DFT results

Formula & Symmetry & System & Theory & Remark & Result \\
\hline
SnWMoS6 & Cm & +2% uniaxial strain along [010] & r2SCAN+D3(BJ) & - & largest S–ligand distance in the first coordination shell 2.627 Å; mean transverse normal strain -0.360 % \\
Cu2Te2S & C2/m, #12 & (001)-plane biaxial strain: -1.5% & r2SCAN & - & largest S–ligand distance in the first coordination shell 2.538 Å; strain along the (001) plane normal 2.088 % \\
BiInSb2S6 & Cm, #8 & at a pressure of 4 GPa & r2SCAN+D3(BJ) & - & largest S–ligand distance in the first coordination shell 3.045 Å; volume change -8.532 % \\
In2S & Cmcm & -4.5% biaxial strain in the (001) plane & r2SCAN & - & largest S–ligand distance in the first coordination shell 3.013 Å; strain along the (001) plane normal 1.137 % \\
dicopper tin trisulfide (Cu2SnS3) & Cc, #9 & +0.5% uniaxial strain parallel to [001] & PBEsol & - & largest S–ligand distance in the first coordination shell 2.520 Å; mean transverse normal strain -0.163 % \\
ordered Cd0.5Mg0.5S & Pmn21, #31 & -1.2% uniaxial strain parallel to [001] & r2SCAN & - & largest S–ligand distance in the first coordination shell 2.546 Å; mean transverse normal strain 0.502 % \\
InGaS3 & Cmc21, #36 & -2% uniaxial strain parallel to [100] & r2SCAN+D3(BJ) & - & largest S–ligand distance in the first coordination shell 2.658 Å; mean transverse normal strain 0.642 % \\
SbNS2Cl6 & Immm, #71 & at a pressure of 0.5 GPa & HSE06+D3 & - & largest S–ligand distance in the first coordination shell 1.474 Å; volume change -4.627 % \\
orthorhombic germanium(II) sulfide & - & +0.8% uniaxial strain parallel to [001] & r2SCAN+rVV10 & - & largest S–ligand distance in the first coordination shell 2.441 Å; mean transverse normal strain -0.156 % \\
stannous sulfide (SnS) & Cmc21, #36 & (001)-plane biaxial strain: -4.5% & r2SCAN+rVV10 & - & largest S–ligand distance in the first coordination shell 2.612 Å; strain along the (001) plane normal 6.443 % \\
HfSn2S4Se2 & Cm, #8 & (001)-plane biaxial strain: +1.2% & r2SCAN+D3(BJ) & - & largest S–ligand distance in the first coordination shell 2.701 Å; strain along the (001) plane normal -0.845 % \\
germanium disulphide (GeS2) & Fdd2, #43 & +0.8% uniaxial strain parallel to [010] & PBEsol & - & largest S–ligand distance in the first coordination shell 2.240 Å; mean transverse normal strain -0.090 % \\
diindium trisulfide (In2S3) & C2/m, #12 & (001)-plane biaxial strain: +3% & r2SCAN & - & largest S–ligand distance in the first coordination shell 2.880 Å; strain along the (001) plane normal -1.521 % \\
antimony sulfide bromide (SbSBr) & C2/m, #12 & at a pressure of 8 GPa & HSE06+D3 & - & largest S–ligand distance in the first coordination shell 2.552 Å; volume change -20.75 % \\
Rb2CsKAg4S4 & C2/m & +1% biaxial strain in the (100) plane & HSE06 & - & largest S–ligand distance in the first coordination shell 2.593 Å; strain along the (100) plane normal -0.658 % \\
PdPtSn2S8 & P-1 & +2.4% biaxial strain in the (100) plane & r2SCAN+D3(BJ) & - & largest S–ligand distance in the first coordination shell 2.587 Å; strain along the (100) plane normal -2.045 % \\
AgMnInS3 & P1, #1 & (001)-plane biaxial strain: -1% & PBEsol & - & largest S–ligand distance in the first coordination shell 2.511 Å; strain along the (001) plane normal 1.083 % \\
Hg3ZnS2Te2 & Pmm2, #25 & - & r2SCAN & - & largest S–ligand distance in the first coordination shell 2.598 Å \\
Cu2Ga2Se3S & C2, #5 & - & HSE06 & doubtful: two programs disagree under PBEsol & largest S–ligand distance in the first coordination shell 2.318 Å \\
Pb3S2Se & C2/c, #15 & (001)-plane biaxial strain: -2.4% & r2SCAN & - & largest S–ligand distance in the first coordination shell 3.015 Å; strain along the (001) plane normal 2.458 % \\
ordered Hf0.5Zr0.5S2 & P2/m, #10 & (001)-plane biaxial strain: -0.8% & r2SCAN+D3(BJ) & - & largest S–ligand distance in the first coordination shell 2.564 Å; strain along the (001) plane normal 0.199 % \\
marcasite FeS2 & Pnnm & +1.5% biaxial strain in the (001) plane & r2SCAN & - & largest S–ligand distance in the first coordination shell 2.260 Å; strain along the (001) plane normal -0.662 % \\
ordered HgSe0.75S0.25 & Amm2, #38 & -4.5% uniaxial strain parallel to [010] & r2SCAN & - & largest S–ligand distance in the first coordination shell 2.636 Å; mean transverse normal strain 1.560 % \\
Mo2S2SeTe & Cm, #8 & (100)-plane biaxial strain: -1% & r2SCAN+D3(BJ) & - & largest S–ligand distance in the first coordination shell 2.412 Å; strain along the (100) plane normal 0.589 % \\
CsKCd2SPo2 & Cm, #8 & (001)-plane biaxial strain: +3.6% & HSE06 & - & largest S–ligand distance in the first coordination shell 2.542 Å; strain along the (001) plane normal -3.238 % \\
barium disulfide (BaS2) & Immm, #71 & (010)-plane biaxial strain: +3.6% & HSE06 & - & largest S–ligand distance in the first coordination shell 2.089 Å; strain along the (010) plane normal -2.660 % \\
AuPS2 & Cm, #8 & +1.6% uniaxial strain parallel to [001] & HSE06+D3 & - & largest S–ligand distance in the first coordination shell 2.103 Å; mean transverse normal strain -0.462 % \\
Zr2TiSSe5 & Cm, #8 & at a pressure of 1 GPa & r2SCAN+D3(BJ) & - & largest S–ligand distance in the first coordination shell 2.540 Å; volume change -2.884 % \\
PbSnSSe & P2/m, #10 & (010)-plane biaxial strain: -1.6% & r2SCAN & - & largest S–ligand distance in the first coordination shell 3.029 Å; strain along the (010) plane normal 1.370 % \\
silver(II) sulphate (AgSO4) & P-1, #2 & (010)-plane biaxial strain: +1.5% & r2SCAN & - & largest S–ligand distance in the first coordination shell 1.494 Å; strain along the (010) plane normal -1.497 % \\
Ba4SeS2Te & Pmmm, #47 & +1% uniaxial strain parallel to [001] & r2SCAN & - & largest S–ligand distance in the first coordination shell 3.364 Å; mean transverse normal strain -0.285 % \\